Calculated properties

Formula; Case; Theory; W–O (ligand alcohol) bond distance [Å]; Length of the bond between W and the carboxyl O of the ligand [Å]; W–oxo bond length [Å]; W–O distance to the hydroxido ligand [Å]; W–OH2 bond length [Å]
aqueous [WO(C4H4O6)(OH)(H2O)]; "distorted square pyramidal, doublet, ligand bound by 1 alcohol O and 1 carboxyl O, protonated at alcohol O and carboxyl O; ligand, in any protonation state: L-tartrate"; B3LYP-D4/C-PCM with no outer waters; 1.949; 2.035; 1.715; 1.941; 2.115